When a (001) film of Zr3As2 (about 10 Å thick, with Ta for the outermost Zr) is calculated with HSEsol, the theoretical bandgap energy is 0.00 eV.
When Au3AgIn5 [I-4m2] is calculated with vdW-DF3-opt2, the density of electronic states g(E) within roughly 0.2 eV on either side of the Fermi level is 0.344 states/eV per atom.
We ran GLLB-SC on tetragonal Mg4HgSeTe4 [I-4] and found that its CBM effective mass is 0.24 m_0.
We ran r²SCAN on Lu substituting for Pu in PuTe [Fm-3m] (1 in 16) and found that its density of electronic states g(E) within roughly 0.4 eV on either side of the Fermi level is 1.313 states/eV per atom, its spin polarization P close to the Fermi level is 82.30 %, its total magnetic moment per cell is 88.1 Bohr magnetons and its largest local spin magnetic moment μ_spin is 5.415 Bohr magnetons.
We ran GGA-PBEsol on a Zr_{Lu} center (site 2 of 3) in rhombohedral Lu2Te3 (lutetium telluride) [R-3] (1 out of 12) (remark: doubtful) and found that its energy of substitution is 1.34 eV.
When an Al_{Nb} center in 2H-NbSe2 [P63/mmc] (1 out of 8) is calculated with MACE-MPA-0 (machine-learned potential) (remark: doubtful: it includes the strain energy of another functional's geometry), the energy of substitution is 1.92 eV.
We ran mTASK on a two-dimensional (2D) nanosheet of ZrS2I2 and found that its electron affinity χ is 4.10 eV.
We ran WC on the (010) surface of Sr2Ga2Al [C2/m] (6.9 Å film) and found that its density of electronic states g(E) within roughly 0.2 eV on either side of the Fermi level is 0.536 states/eV per atom.
We ran SCAN+rVV10 on triclinic SrHf14Si9 (strontium hafnium silicide) [P1] (two widely spaced dopants) and found that its density of electronic states g(E) within roughly 0.4 eV on either side of the Fermi level is 0.506 states/eV per atom.
When an I_{Te} center (site 1 of 3) in monoclinic Pt3PdTe8 (platinum palladium telluride) [C2/m] (1 out of 24) is calculated with GGA-PBEsol, the density of electronic states g(E) within roughly 0.4 eV on either side of the Fermi level is 0.422 states/eV per atom.
We ran mBEEF on a neutral In vacancy (site 4 of 4) in In4P3As [P3m1] (32-atom cell, from the pure elements) (remark: doubtful: it includes the strain energy of another functional's geometry) and found that its E_f is 4.50 eV.
We ran SevenNet-0 (machine-learned potential) on a Bi_{Ge} center (4-fold site) in orthorhombic Y2Pd4GaGe3 (yttrium palladium gallium germanide) [C222] (1 out of 9) and found that its energy of substitution is 0.68 eV.
When the (0 0 1) surface of tetragonal Hf4TaN4 (hafnium tantalum nitride) [I4/m] (9.1 Å thin film) is calculated with WC (remark: doubtful: it includes the strain energy of another functional's geometry), the surface formation energy is 1.98 J m⁻².
We ran HSE on a neutral V_{Mo} center in a sheet of HfMo2O8 (hafnium molybdenum oxide) (simulation box of 33 atoms) (remark: doubtful) and found that its E_vac − E_VBM is 8.98 eV.
We ran HSE on orthorhombic Pt-Ni-Cu-Ru compound PtNiCuRu [Imm2] and found that its theoretical bandgap energy is 0.00 eV.
When a two-dimensional (2D) nanosheet of triclinic NbSe2Cl2 [P-1] (2-layer) is calculated with rev-vdW-DF2, the theoretical bandgap energy is 1.11 eV.
When the (1 1 0) surface of triclinic W-Mo compound W2Mo13 [P-1] (8.4 Å thin film) is calculated with HSE, the theoretical bandgap energy is 0.00 eV.
We ran r²SCAN on triclinic La6Cu3Zn10In2Ga9 [P1] (intermediate defect pair) (remark: doubtful: the average over energy may be far from the value at the Fermi level itself, and can even change the other way) and found that its density of electronic states g(E) within roughly 0.4 eV on either side of the Fermi level is 0.360 states/eV per atom.
When a neutral W vacancy in Ta5W2 [R-3m] (28-atom cell) is calculated with r²SCAN, the average outward relaxation of the first-neighbor shell around the defect is -0.084 Å and the maximum host-atom displacement is 0.178 Å.
We ran GGA-PBEsol on a neutral O interstitial in PbZrO3 [Imma] (30-atom cell, from the pure elements) and found that its E_f is 2.74 eV.
We ran r²SCAN on the (0 0 1) surface of orthorhombic Au-Ag-Sn compound Au5Ag6Sn [Immm] (6.1 Å thin film) and found that its average nearest-neighbour interatomic distance is 2.856 Å, its distance between the top and bottom atomic planes of the slab is 4.200 Å and its shortest interatomic contact is 2.818 Å.
We ran HSE12 on a neutral V_{Rh} center in rhombohedral Y-Rh-Cu compound Y2Rh3Cu [R-3m] (simulation box of 24 atoms) and found that its density of electronic states g(E) within roughly 0.4 eV on either side of the Fermi level is 0.466 states/eV per atom.
We ran r²SCAN on a neutral Ge vacancy (5-fold site) in La2Zn4SnGe3 [P-4m2] (30-atom cell) and found that its density of electronic states g(E) within roughly 0.4 eV on either side of the Fermi level is 0.276 states/eV per atom.
When a sheet of PtTa2S2Se4 [C2/m] (2 layers) is calculated with rev-vdW-DF2 (remark: doubtful), the work function Φ is 5.39 eV.